Simulation summary

When gaseous AgCl(CO) (name: carbonylchlorosilver) is calculated with B2GP-PLYP-D3(BJ)//ωB97X-D3(BJ) (remark: not checked against measurements), the ionization energy without geometry relaxation is 9.92 eV, the adiabatic ionization energy (AIE) is 9.81 eV, the electron affinity at the fixed neutral geometry is 0.42 eV, the electron affinity (adiabatic) is 0.83 eV and the anion vertical electron detachment energy (VEDE) is 1.42 eV. We ran DD-RSH-CAM on interstitial Ag in 2H-MoS2 (P63/mmc) (remark: this charge state isn't settled) and found that its minimum Ag–S interatomic distance in charge state -1 is 2.53 Å. When Mo(CO)6/θ-TaN(0001), bare Ta termination (coverage 1.12 per nm², intact) is calculated with r2SCAN+rVV10 (remark: the program warned about an electronic state; partly dissociated, with a bond stretched by over 18%; the surface is metastable, as it has a lower form; at best metastable, as a reacted form is lower in r2SCAN+rVV10), the shortest Mo(adsorbate)-Ta(surface) bond length is 2.69 Å, the shortest O(adsorbate)-Ta(surface) bond length is 2.06 Å, the shortest C(adsorbate)-Ta(surface) bond length is 2.09 Å, the largest Mo-C bond length change, adsorbed minus free molecule is 0.397 Å and the largest C-O bond length change, adsorbed minus free molecule is 0.259 Å. We ran a collision-limit estimate on CCSD(T)//PBE0-D3(BJ) on the gas-phase reaction FeCp(SiH3)(CO)2 → FeCp(CO)2 + SiH3 (remark: not checked against measurements; a large T1 diagnostic) and found that its maximum possible log10 k∞ at 200 °C, k∞ in s⁻¹ is -10.7, its maximum possible log10 k∞ at 300 °C, k∞ in s⁻¹ is -5.5 and its maximum possible log10 k∞ at 400 °C, k∞ in s⁻¹ is -1.8. We ran rev-vdW-DF2 on the reaction Ru(tmm)(CO)3* → Ru(CH2C(CH)CH2)(CO)3* + H* on Ru(0001) precovered with 10.1 O per nm² (1.59 nm² cell, tmm: trimethylenemethane) (remark: this method missed its lab check on clean surfaces' barriers) and found that its activation energy from the adsorbed reactant is 0.92 eV, its TS energy vs. gas-phase reactant is -0.53 eV and its transition-state destabilisation relative to the clean surface, both energies referenced to the gas (positive = less stable) is 2.51 eV. We ran PBE0-D3(BJ)//ωB97X-D3(BJ) on the gas-phase dissociation InH2(SMe) → InH2 + SMe (remark: not checked against measurements) and found that its bond dissociation energy (BDE) at 0 K is 3.04 eV. When perovskite (SrTiO3)_4 containing 1 substitutional Zr at Ti positions ((001) film clamped to the lattice of LaNiO3, space group P4, pseudocubic axes a ≤ b, single domain at 0 K and fixed strain) is calculated with PBEsol (remark: the same calculation in r2SCAN+rVV10 missed its lab check; for one orientation of the dopants; the cell is polar, so this may be a frozen ferroelectric's response; omits the quantum motion that keeps real SrTiO3 non-polar), the orientationally averaged static dielectric constant is 54.1, the through-thickness static relative permittivity is 44.4, the static dielectric tensor component ε_aa is 58.9, the b-axis static k value is 58.9 and the total (ionic + electronic) dielectric constant in the c direction is 44.4. We ran RPBE//r2SCAN+rVV10 on the reaction H* + H* → H2(g) (recombinative desorption) at two neighbouring top atoms (Ge-H and Ge-H) on H-terminated Ge(111) (1.25 nm² cell) (remark: r2SCAN+rVV10 missed its lab check on barriers) and found that its activation energy E_a is 1.52 eV and its reverse activation energy from the adsorbed products is 0.18 eV. When polar o-phase (Pca21) Hf0.5Zr0.5O2(001) with NbN(110) top and bottom contacts shorted together (8 cation planes thick, ordered alloy, rock-salt NbN strained to fit the film, abrupt single-domain model, polarization counted from cubic fluorite) is calculated with LDA on r2SCAN+rVV10 geometries (remark: the same calculation in r2SCAN+rVV10 missed its lab check; includes any change in the interface's bonding), the Φ_n(P away from electrode) − Φ_n(P toward electrode) is 1.24 eV. When the F–F complex (F_{i}–F_{i}) in 4H-silicon carbide (in its lowest form at each charge) is calculated with HSE06 (remark: not checked against measurements), the change in defect formation energy at -1.5% volumetric strain under hydrostatic deformation, charge state 0 is 372 meV, the change in defect formation energy at +1.5% volumetric strain under hydrostatic deformation, charge state 0 is -360 meV, the ΔE_form (-2% biaxial strain, (001) plane, q = 0) is 1074 meV, the ΔE_form (+2% biaxial strain, (001) plane, q = 0) is -1029 meV, the ΔE_form (-1% strain, uniaxial stress ∥ [100], q = 0, most stable orientation) is 84 meV and the ΔE_form (+1% strain, uniaxial stress ∥ [100], q = 0, most stable orientation) is -274 meV. We ran transition-state theory on HSE06-D3(BJ)//r2SCAN+rVV10 on tricarbonyl(2,3-dimethylbutadiene)ruthenium adsorbed on a full inhibitor layer of acetic acid (bound by AcOH + OH* → C2H3O2* + H2O; 0.7 per nm²) on methylated amorphous SiO2 with 2.8 × 10¹⁴ Si-CH3/cm² and 1.4 × 10¹⁴ OH/cm² (SiOCH model) (1.45 nm² cell) (remark: not checked against measurements; one patch of a glass that a learned potential made; the slab may have a lower form; with estimated vibrations) and found that its decadic logarithm of the molecular desorption rate constant in s⁻¹ at 150 °C is 11.7 and its decadic logarithm of the molecular desorption rate constant in s⁻¹ at 250 °C is 13.0. When gaseous GeF2Cl (name: chlorodifluorogermyl radical) is calculated with ωB97M-V without VV10//ωB97X-D3(BJ), the permanent electric dipole moment is 2.01 D. We ran r2SCAN-D4/SMD//B3LYP-D4 on acid hydrolysis of the Si–Cl bond in SiH3-Cl by aqueous H3O⁺ (3 further explicit waters, etchant at 1 mol/L, associative path) (remark: this method missed its lab check; probably too high, as the hydronium must stay beside the bond) and found that its maximum Gibbs energy rise from the reactants or any minimum to a later transition state at 25 °C is 55.3 kJ mol⁻¹ and its log10(k_Eyring/s⁻¹) per bond at 25 °C with 1 mol/L etchant is 3.1. We ran r²SCAN on an O atom (bonded to 1 In and 3 Zn; 3.93 Å from the defect) at an O vacancy (charge +2; the missing O was bonded to 1 In and 3 Zn; nearest metals In at 2.1 Å, Zn at 2.3 Å, Zn at 2.7 Å, Zn at 3.1 Å and Zn at 3.2 Å) in indium zinc oxide (amorphous, 1 In per 3 Zn) (remark: such values missed their lab check; a learned potential made the glass) and found that its ¹⁷O quadrupole coupling C_Q (eQV_zz/h) is 2.91 MHz and its η (EFG) is 0.43. When the vacancy–vacancy complex (V_{N}–V_{B}) in c-boron nitride (charge +2, spin 1, about C3v symmetry, nucleus: N with 4 B at 1.56 to 1.58 Å, 2.47 Å from the atom with the most spin, mean of 6 alike) is calculated with DD-PBE0 on HSE06 geometries, the ¹⁴N isotropic hyperfine coupling constant is 2.86 MHz, the ¹⁴N dipolar HFCC A_dip (A∥ = A_iso + 2A_dip) is 1.14 MHz, the ¹⁴N NQCC is 0.28 MHz and the Voronoi atomic spin population ρ is 0.035 electrons. We ran rev-vdW-DF2 on r2SCAN+rVV10 geometries on one H2O molecule in amorphous organosilicate dielectric (SiCOH) with a CH2 bridge fraction of 0.25 (model composition Si32C16O48H32) (at one cell's lowest site, centred 2.22 Å from the nearest atom of the undisturbed glass, closest contact H to O 1.92 Å) (remark: not checked against measurements; the glass is a bond-switching model) and found that its incorporation energy relative to the isolated gas species (negative if bound) is -0.51 eV.